DFT results

Calculations on a Ga atom (neighbours O at 1.83, 1.86 and 1.89 Å; H at 1.54 Å; nearest metal Ga at 3.06 Å; 1.54 Å from the defect) at interstitial H (charge -1; as H on metal; nearest metals Ga at 1.5 Å and In at 3.3 Å) in amorphous InGaZnO4 of low density (4.75 g/cm³) with r2SCAN ΔSCF (remark: not checked against measurements; a learned potential made the glass; usually not the lowest form at this charge; without the cell's charged background, about 0.2 eV higher per unit of positive charge) yield a Ga 2p core-level shift (CLS) from the mean Ga binding energy in the pristine film of -0.16 eV.